First-principles data

At the SOGGA11 level, In at the Si position (InSi) in Cu$_{2}$SiSSe$_{2}$ [Cmc2$_{1}$, orthorhombic] (1 in every 6 substituted) shows an energy of substitution of 0.0 eV.
At the PET-OMAD-S (machine-learned potential) level, Li substituting for Ti in B11 TiAu [P4/nmm] (1 in 16) shows an energy of substitution of 1.1 eV.
According to r2SCAN+D3(BJ), P substituting for Se (site 6 of 6) in WMo3Se6Te2 [Cm] (1 in 12) has an energy of substitution of 1.2 eV.
At the PBEsol level, Cl at the O position (ClO) (site 1 of 2) in Ba$_{2}$SrO$_{3}$ [Fddd, orthorhombic] (1 in every 12 substituted) shows an energy of substitution of 2.0 eV.
According to PET-OMat-S (machine-learned potential), Co at the Si position (CoSi) in Mn5Si3-type Y$_{5}$Si$_{3}$ (1 in every 12 substituted) has an energy of substitution of 2.0 eV.
According to r²SCAN, Hg substituting for Cu in Cs5CuO2Te [P4/mmm] (1 in 4) has an energy of substitution of 1.4 eV.
According to PBEsol, Ta substituting for Fe (site 2 of 2) in 6H-BaFeO3 [P63/mmc] (1 in 6) (remark: doubtful) has an energy of substitution of -5.6 eV.
At the SevenNet-0 (machine-learned potential) level, vanadium at the Ti position in L12 TiIr$_{3}$ (1 in every 8 substituted) shows an energy of substitution of 1.2 eV.
At the rev-vdW-DF2 level, Ag at the Cu position (AgCu) in Ca$_{4}$Cu [P-1, triclinic] (1 in every 6 substituted) shows an energy of substitution of -0.4 eV.
According to HSE06, Y at the Sc position (YSc) in ScPdNi$_{4}$ [F-43m, cubic] (1 in every 4 substituted) has an energy of substitution of 0.3 eV.
According to HSE06, Ni at the Pd position (NiPd) in Pd$_{2}$Cu$_{2}$Sn [C2/m, monoclinic] (1 in every 12 substituted) has an energy of substitution of 0.9 eV.
At the MACE-MPA-0 (machine-learned potential) level, Au substituting for Pt (site 4 of 4) in La7RuPt4 [Cm] (1 in 12) shows an energy of substitution of 0.9 eV.
According to LDA, N at the Se position (NSe) in AgIn$_{5}$S$_{4}$Se$_{4}$ [P-42m, tetragonal] (1 in every 8 substituted) (remark: doubtful: it includes the strain energy of another functional's geometry) has an energy of substitution of 2.4 eV.
At the N12 level, Pb substituting for In (site 4 of 5) in In5AlAs3Sb3 [Pm] (1 in 10) (remark: doubtful) shows an energy of substitution of 0.9 eV.
At the r²SCAN level, La at the Sr position (LaSr) in Sr$_{2}$Pt$_{3}$AgAl$_{4}$ [P-4m2, tetragonal] (1 in every 8 substituted) shows an energy of substitution of -0.6 eV.
According to PET-OMAD-S (machine-learned potential), Bi at the Si position (BiSi) (site 1 of 4) in WMoSi$_{4}$C$_{6}$ [P3m1, trigonal] (1 in every 16 substituted) has an energy of substitution of 4.8 eV.
According to LDA, Bi at the Si position (BiSi) (site 2 of 2) in coesite (SiO$_{2}$) [C2/c, monoclinic] (1 in every 8 substituted) (remark: doubtful: it includes the strain energy of another functional's geometry) has an energy of substitution of 7.7 eV.
At the MACE-MPA-0 (machine-learned potential) level, Ag at the Au position (AgAu) (site 1 of 3) in Ni$_{3}$Au$_{5}$ [Cmmm, orthorhombic] (1 in every 20 substituted) shows an energy of substitution of 0.0 eV.
According to LDA, Si at the P position (SiP) in B$_{4}$PAs$_{2}$Sb [Pmm2, orthorhombic] (1 in every 8 substituted) (remark: doubtful: it includes the strain energy of another functional's geometry) has an energy of substitution of 1.1 eV.
According to SG4, F substituting for B (site 2 of 6) in Na3B20 [P2/m] (1 in 40) (remark: doubtful: it includes the strain energy of another functional's geometry) has an energy of substitution of 0.8 eV.
At the r²SCAN level, S at the N position (SN) (site 4 of 5) in In$_{3}$Ga$_{3}$N$_{5}$As [Cm, monoclinic] (1 in every 15 substituted) shows an energy of substitution of -1.3 eV.
At the r²SCAN level, Ir at the Co position (IrCo) (6-fold site) in Hf$_{4}$Co$_{7}$Ge$_{6}$ [Im-3m, cubic] (1 in every 14 substituted) shows an energy of substitution of -1.1 eV.
At the PBEsol level, O substituting for N (site 4 of 6) in TiVW4N6 [Pm] (1 in 12) shows an energy of substitution of 0.0 eV.
At the HSE06 level, Ir substituting for Pt in L12 TiPt3 [Pm-3m] (1 in 24) shows an energy of substitution of 0.1 eV.